First-principles data

When a substitutional lithium impurity at the beryllium site (LiBe) in Be3N2 (space group P63/mmc) is calculated with r2SCAN, against HSE06's band edges (remark: with a trapped carrier that spread in a larger cell), the defect acceptor level above the valence band edge is 0.35 eV and the trap depth of the deepest defect level, relative to the nearest band edge is 0.35 eV. When Ga on Si's site in AgInSiSe4 (space group I-4) is calculated with r2SCAN, against HSE06's band edges, the defect acceptor level above the valence band edge is 0.46 eV, the trap depth of the deepest defect level, relative to the nearest band edge is 0.46 eV, the peak emission energy E_em of the defect is 1.58 eV and the classical barrier for nonradiative carrier capture is 2.62 eV. We ran r2SCAN+rVV10, against HSE06's band edges on a substitutional phosphorus impurity at the sulfur site (PS) in AgCuGaAlS4 (space group I-4) and found that its defect acceptor level above the valence band edge is 1.22 eV and its trap depth of the deepest defect level, relative to the nearest band edge is 1.22 eV. When a substitutional calcium impurity at the yttrium site (CaY) in K2NaY2(AsO4)3 (space group I41/acd) is calculated with r2SCAN, against HSE06's band edges, the defect acceptor level above the valence band edge is 1.58 eV and the trap depth of the deepest defect level, relative to the nearest band edge is 1.58 eV. When a substitutional lithium impurity at the magnesium site (LiMg) in LaYMgTeSe3 (space group Pnma) is calculated with r2SCAN, against HSE06's band edges, the defect acceptor level above the valence band edge is 0.61 eV, the trap depth of the deepest defect level, relative to the nearest band edge is 0.61 eV, the peak emission energy E_em of the defect is 1.70 eV and the classical barrier for nonradiative carrier capture is 1.45 eV. When hydrogen in an interstitial position (H_i) in TaS2Cl2 (space group C2/m) is calculated with r2SCAN+rVV10, against HSE06's band edges, the defect acceptor level above the valence band edge is 0.93 eV, the trap depth of the deepest defect level, relative to the nearest band edge is 0.93 eV and the E_f(H_i⁺, E_F = E_VBM) is 1.54 eV. We ran r2SCAN, against HSE06's band edges on Li on Be's site in CdBe2Se3 (space group Cmc21) and found that its defect acceptor level above the valence band edge is 0.37 eV and its trap depth of the deepest defect level, relative to the nearest band edge is 0.37 eV. When C on N's site in GaAlN2 (space group Pna21) is calculated with r2SCAN+rVV10, against HSE06's band edges, the defect acceptor level above the valence band edge is 1.55 eV, the trap depth of the deepest defect level, relative to the nearest band edge is 1.55 eV, the acceptor-related emission peak energy is 2.30 eV and the classical barrier for nonradiative carrier capture is 2.26 eV. We ran r2SCAN, against HSE06's band edges on a substitutional lithium impurity at the zinc site (LiZn) in Rb2Zn2O3 (space group C2/m) and found that its defect acceptor level above the valence band edge is 1.22 eV and its trap depth of the deepest defect level, relative to the nearest band edge is 1.22 eV. We ran r2SCAN, against HSE06's band edges on a substitutional scandium impurity at the silicon site (ScSi) in Al7Si28BC28N8 (space group P3m1) and found that its defect acceptor level above the valence band edge is 0.75 eV, its trap depth of the deepest defect level, relative to the nearest band edge is 0.75 eV, its acceptor-related emission peak energy is 1.59 eV and its classical barrier for nonradiative carrier capture is 1.49 eV. When a substitutional zinc impurity at the indium site (ZnIn) in In7AsP6 (space group Cmc21) is calculated with a hydrogen-like model (on r2SCAN+rVV10's band mass) (remark: a hydrogen-like estimate), the defect acceptor level above the valence band edge is 0.04 eV and the trap depth of the deepest defect level, relative to the nearest band edge is 0.04 eV. When a substitutional lithium impurity at the zinc site (LiZn) in AgZn2InS4 (space group Pmn21) is calculated with a hydrogen-like model (on r2SCAN's band mass) (remark: a hydrogen-like estimate), the defect acceptor level above the valence band edge is 0.11 eV and the trap depth of the deepest defect level, relative to the nearest band edge is 0.11 eV. We ran r2SCAN+rVV10, against HSE06's band edges on Be on Al's site in chalcopyrite CuAlS2 (space group I-42d) and found that its defect acceptor level above the valence band edge is 0.11 eV and its trap depth of the deepest defect level, relative to the nearest band edge is 0.11 eV. When Mg on Ir's site in IrSbPS4Br3 (space group P-1) is calculated with r2SCAN+rVV10, against HSE06's band edges, the defect acceptor level above the valence band edge is 0.69 eV, the trap depth of the deepest defect level, relative to the nearest band edge is 0.69 eV, the peak emission energy E_em of the defect is 1.61 eV and the classical barrier for nonradiative carrier capture is 2.35 eV. We ran r2SCAN, against HSE06's band edges on a substitutional cadmium impurity at the silver site (CdAg) in NaAgF2 (space group R-3m) and found that its defect acceptor level above the valence band edge is 3.37 eV. We ran r2SCAN+rVV10, against HSE06's band edges on hydrogen in an interstitial position (H_i) in InAlSi2Se6 (space group P4/mbm) and found that its defect acceptor level above the valence band edge is 0.86 eV, its trap depth of the deepest defect level, relative to the nearest band edge is 0.73 eV and its E_f(H_i⁺, E_F = E_VBM) is 1.12 eV.